reaction AlH(CH3)2Cl* + TaCl4* → Al(CH3)2Cl* + TaHCl4* on the Al-terminated Al3Ta(110) surface | r2SCAN+rVV10//rev-vdW-DF2 (remark: the same calculation in rev-vdW-DF2 missed its lab check; the program warned about an electronic state; the barrier may be too low, as DFT didn't follow the whole path; a much lower path may exist) | E_act vs. separately adsorbed reactants: 1.64 eV
amorphous Ga2O3, Ga atom (bonded to 4 O; 3.67 Å from the defect) at interstitial H (charge +1; as a hydroxyl; nearest metals Ga at 2.4 Å, Ga at 2.4 Å, Ga at 2.7 Å, Ga at 2.7 Å and Ga at 2.7 Å) | HSE06 on r2SCAN geometries (remark: such values missed their lab check; a learned potential made the glass) | C_Q (e²qQ/h) of ⁷¹Ga: -19.3 MHz